| Formula | Space group | Method | Remark | Result |
|---|---|---|---|---|
| Ag5Cd | No. 216 | PBEsol+SOC | - | density of states within about 0.2 eV of the Fermi level 0.354 states/eV per atom |
| TlPN2 | No. 227 | PET-MAD-S 1.6 (machine-learned potential) | - | longitudinal speed of sound in a polycrystal 6.408 km/s; transverse speed of sound in a polycrystal 3.585 km/s; elastic Debye temperature 503.1 K |
| Nb2TaSi2 | No. 127 | r2SCAN+D3(BJ)-ATM | - | density of states within about 0.2 eV of the Fermi level 0.556 states/eV per atom |
| cubic perovskite FeBaO3 | - | r²SCAN | doubtful | lowest optical phonon at the zone centre (negative if imaginary) 49.23 cm⁻¹ |